tetragonal perovskite BTO, chromium substitutional on titanium / r²SCAN with HSE06 band edges (remark: the perfect host is probably unstable at 0 K; less sure for a partly filled d or f shell; the host's gap is unsure; this method missed its lab check) / (2+/+) CTL above the VBM: 1.20 eV / (2+/+) CTL below the CBM: 2.10 eV
SiI3CH2CHCH2* on Si-terminated PtSi(011) (setting with b < a < c) / rev-vdW-DF2 (remark: this method missed its lab check) / ΔE_ads (negative for stable adsorption): -2.03 eV / formation energy (gas-phase reference states: CH4, SiH4, HI, H2): -1.22 eV